Computed values

Crystal & Space group & Functional & Result \\
\hline
orthorhombic ordered In0.0625Ga0.875Al0.0625 & Amm2 & DFT (r2SCAN) & imaginary part of the interband dielectric function at 0.5 eV 160; imaginary part of the interband dielectric function at 0.75 eV 68; imaginary part of the interband dielectric function at 1 eV 67; imaginary part of the interband dielectric function at 1.25 eV 61; imaginary part of the interband dielectric function at 1.5 eV 45; imaginary part of the interband dielectric function at 2 eV 16 \\
beta-sodium manganese pyrophosphate & - & hybrid DFT (HSE06) & max. abs. magnetic moment per Mn atom (within atomic spheres) 4.29 μ_B \\